DFT results

r²SCAN run on PdPt2Ga6 (P-3m1) finished: median-to-maximum ratio of the plasma frequencies along the three principal axes = 1, planar-surface αs = 22 %, visible light transmission (VLT) at 10 nm film thickness = 47 %, plasmonic FOM (−Re ε/Im ε) at 532 nm = 1.27, optical reflectance for 532 nm light = 67 %, polarised reflectance contrast ΔR at 532 nm = 1 points
r²SCAN run on Dy2PS (R-3m) finished: bulk elastic modulus = 97 GPa